| formula | symmetry | theory | remark | result |
|---|---|---|---|---|
| orthorhombic HfLi2Rb2Se4 | C222 | DFT (PBEsol) | - | harmonic average of the effective mass of holes over crystal directions 0.898 mₑ; shear modulus (VRH average) 9.86 GPa; polycrystalline Young's modulus (Hill) 24.78 GPa; Γ-point frequency of the computational cell's topmost phonon branch 411.8 cm⁻¹; VRH Poisson's ratio 0.256; polycrystalline longitudinal elastic wave velocity vl 2.635 km s⁻¹ |
| Zr3TiN4O2 | Amm2 | DFT (PBEsol) | doubtful: it relaxed to a cell whose proportions differ from the given one's by over 8% | harmonic average of the effective mass of holes over crystal directions 0.564 mₑ; shear modulus (VRH average) 39.12 GPa; polycrystalline Young's modulus (Hill) 108.5 GPa; Γ-point frequency of the computational cell's topmost phonon branch 844.4 cm⁻¹; Zr2N2O–Ti2N2O mixing energy (I4/mmm endmembers as reference) 22.52 meV per atom; VRH Poisson's ratio 0.387 |
| orthorhombic ZnCu2SiS2Se2 | Fmm2 | DFT (PBEsol) | - | harmonic average of the effective mass of holes over crystal directions 0.339 mₑ; shear modulus (VRH average) 33.40 GPa; polycrystalline Young's modulus (Hill) 88.23 GPa; VRH Poisson's ratio 0.321; polycrystalline longitudinal elastic wave velocity vl 5.124 km s⁻¹ |
| rhombohedral CaSrNCl | R3m | DFT (PBEsol) | doubtful | harmonic average of the effective mass of holes over crystal directions 2.459 mₑ |